Calculated properties

| compound | space group | case | experiment | functional | remark | formation energy [eV/atom] |
|---|---|---|---|---|---|---|
| tetragonal double perovskite Ba2YTaO6 | - | - | - | r2SCAN meta-GGA | - | -3.5 |
| tetragonal ZrPd7As2 | I4/mmm | - | - | r2SCAN+D3(BJ)-ATM | - | -0.6 |
| Li4Bi4Se3S | Cm | - | - | BLYP | doubtful: it includes the strain energy of another functional's geometry | -0.7 |
| tetragonal AgAu2VSe4 | P-42m | - | - | SCAN+rVV10 | - | -0.3 |
| Pd3AuZn | C2/c | - | - | BLYP | doubtful: it includes the strain energy of another functional's geometry | -0.2 |
| monoclinic Pt3Si | C2/m | - | Pt3Si (phase not stated): formation enthalpy -211 kJ/mol (298 K) | r2SCAN+SOC | doubtful: it includes the strain energy of another functional's geometry | -0.5 |
| trigonal TiSi2C3 | P3m1 | - | - | DFT-LDA | doubtful: it includes the strain energy of another functional's geometry | -0.1 |
| monoclinic W6Ag | C2/m | - | - | r2SCAN+rVV10 | doubtful: it includes the strain energy of another functional's geometry | 0.4 |
| monoclinic In2Te4S | C2/m | - | - | r2SCAN+D3(BJ) | - | -0.2 |
| hexagonal YAlSi | P-62m | - | - | PET-MAD-S 1.6 (machine-learned potential) | - | -0.6 |
| LuScS2Br2 | Pmm2 | sheet, 1 layer | - | MACE-MPA-0+D3(BJ) (machine-learned potential) | - | -2.1 |
| monoclinic Pb4SnS3Se2 | Cm | - | - | r2SCAN meta-GGA | - | -0.6 |